PdBiSb [P213] by RPBE (remark: on (100)) → PZC (RPBE) -0.86 V, RPBE electric double-layer capacitance 15.5 μF/cm²
ScFe4Si2 [Pnnm] by DFT-r2SCAN → volume per atom 13 A^3/atom
CoPd2Pt2(001) surface [P2/m] by DFT-r2SCAN → surface energy per unit area 1.4 J/m^2
Fe16SnSi15O48 [P1] by r2SCAN+U → total magnetic moment per atom 0.0 μ_B/atom
Th3AsN3 [P42/mnm] by DFT-r2SCAN → volume per atom 21 A^3/atom
Bi2O2S [Pnnm], (110) surface by r2SCAN+rVV10 → surface energy per unit area 0.8 J/m^2
Tl3InO6 [Ia-3] by DFT-r2SCAN → E_f -1.1 eV atom⁻¹
PtIn2 [Fm-3m] by DFT-r2SCAN → ρ 10.74 g cm⁻³, decomposition energy ΔEd (compound minus competing phases) -50 meV/atom, cohesive energy of the solid 4.10 eV atom⁻¹, DOS(EF) 0.37 per eV per atom [observed: density = 10.94 g/cm³ (damiaoite)]